First-principles data

tetragonal Rh₂Mn₂B (#123); r²SCAN; net moment 0.2 μB per atom
Li3SCl (R3m); r²SCAN; net moment 0.0 μB per atom
Ca3CoFe8O16 (R3m); r²SCAN; net moment 0.0 μB per atom
hexagonal TlYLi (#194); r²SCAN; net moment 0.0 μB per atom
orthorhombic ThMn₂PbO₆ (#26); r2SCAN+rVV10; net moment 0.8 μB per atom
trigonal ZrO₂ (#164); HSE06+D3; net moment 0.0 μB per atom
hexagonal Pd₃Rh₃SbAs₂ (#189); r²SCAN; net moment 0.0 μB per atom
monoclinic Mn₃ZnO₄ (#4); r²SCAN; net moment 0.0 μB per atom
orthorhombic CrAsO₄ (#63); r2SCAN+U; net moment 0.0 μB per atom
KNaTiO3 (C2/c); HSE06; net moment 0.0 μB per atom
BeMoF6 (R-3); r2SCAN+U (remark: the magnetic order is undecided); net moment 0.2 μB per atom
trigonal MgFeO₄H₄ (#164); r2SCAN+rVV10; net moment 0.0 μB per atom
monoclinic IrPbBa₂O₆ (#12); r²SCAN; net moment 0.0 μB per atom
tetragonal Th₂MnN₄ (#139); r²SCAN; net moment 0.0 μB per atom
NaUWO6 (P21); r2SCAN+U; net moment 0.0 μB per atom
orthorhombic AlKCsF₅ (#47); r²SCAN; net moment 0.0 μB per atom
1T-HfTe2 (P-3m1); r2SCAN+D4; net moment 0.0 μB per atom
Mg3Mn2VO6 (C2); r2SCAN+U; net moment 0.6 μB per atom
MoN (P21/c); r²SCAN; net moment 0.0 μB per atom
monoclinic Mn₂LiKO₄ (#12); r2SCAN+U+rVV10; net moment 0.0 μB per atom
tetragonal Ir₆Mn₆W (#139); r²SCAN; net moment 0.0 μB per atom
trigonal InRb₂H₃ (#164); HSEsol; net moment 0.0 μB per atom
monoclinic NaSiO₃H (#4); r2SCAN+rVV10; net moment 0.0 μB per atom
trigonal GeCl (#164); r2SCAN+rVV10; net moment 0.0 μB per atom